{"compound": "Fe6ZnPbCa8Si16O48", "space_group": "No. 5", "method": "r2SCAN+U", "formation enthalpy [eV per atom]": -2.91}
{"compound": "PdAuPb intermetallic", "space_group": "No. 63", "system": "(001) surface", "method": "r²SCAN", "surface energy γ [J/m2]": 0.72}
{"compound": "barium tantalum oxide (Ba4Ta2O9)", "space_group": "No. 176", "system": "(0001) surface", "method": "r²SCAN", "remark": "may be polar", "surface energy γ [J/m2]": 1.29}
{"compound": "BaV2O10As2", "space_group": "No. 14", "method": "r2SCAN+U", "formation enthalpy [eV per atom]": -2.20}
{"compound": "hafnium nitride (Hf3N)", "space_group": "No. 167", "method": "r²SCAN", "elongation of the equilibrium morphology": 1.09, "equilibrium morphology flatness": 1, "weighted surface energy γ̄ (Wulff shape) [J/m2]": 2.162, "formation energy at a particle size of 5 nm [eV per atom]": -0.735, "equilibrium morphology sphericity": 0.96}
{"compound": "BaSrSiS4", "space_group": "P21/m", "method": "r²SCAN", "total magnetic moment per atom [μB/atom]": 0.00}
{"compound": "calcium indium chloride (Ca2InCl5)", "space_group": "No. 14", "method": "r2SCAN+U, scaled to measurement", "Eem(Mn²⁺) from r²SCAN+U [eV]": 2.05}
{"compound": "AcAu intermetallic", "space_group": "No. 63", "system": "NSP calculation", "method": "r²SCAN", "volume [Å³/atom]": 30.6}
{"compound": "BaSrO2", "space_group": "R-3m", "system": "interstitial He", "method": "r²SCAN", "He binding energy (one added atom) [eV]": -1.00, "volume change on inserting one He atom [Å³]": 5.7, "change in the cell's net magnetic moment due to a single helium interstitial [μB]": 0.00}
{"compound": "face-centered cubic thorium", "method": "r2SCAN+D4", "formation enthalpy [eV per atom]": 0.00}
{"compound": "potassium titanium nitride (KTi4N5)", "space_group": "No. 166", "method": "r²SCAN", "shear modulus μ [GPa]": 125, "Young modulus [GPa]": 309}
{"compound": "lanthanum vanadium molybdenum oxide (La8V7MoO32)", "space_group": "No. 1", "method": "HSE", "calculated band gap Eg [eV]": 2.05}